Computed values

At the LAK on r²SCAN geometries level, a Ga atom (bonded to 5 O; 3.45 Å from the defect) at an O vacancy (charge 0; the missing O was bonded to 1 In and 2 Ga; nearest metals Ga at 1.4 Å, In at 1.7 Å, Ga at 2.9 Å, Zn at 3.3 Å and Ga at 3.4 Å) in amorphous indium gallium zinc oxide with an atomic ratio of In:Ga:Zn = 1:2:1 (remark: such values missed their lab check; a learned potential made the glass) shows a ⁷¹Ga quadrupolar coupling constant C_Q of 9.3 MHz. At the LAK on r²SCAN geometries level, a Ga atom (bonded to 5 O at 1.90 to 2.03 Å) in InGaZnO4 quenched into the amorphous state at 270 K ps⁻¹ (defect-free, quenched sample 1) (remark: such values missed their lab check; a learned potential made the glass) shows a ⁷¹Ga quadrupolar coupling constant C_Q of 8.1 MHz.